{"compound": "Ti₃Nb₂B₆", "space_group": "Cmmm", "method": "DFT (r2SCAN)", "real permittivity ε′ at 633 nm": 6.7, "imaginary part of the dielectric function at 633 nm": 18}
{"compound": "Ca₂Rh₃PtSn₄", "space_group": "P4̄m2", "method": "DFT (r2SCAN)", "real permittivity ε′ at 633 nm": -6.6, "imaginary part of the dielectric function at 633 nm": 10}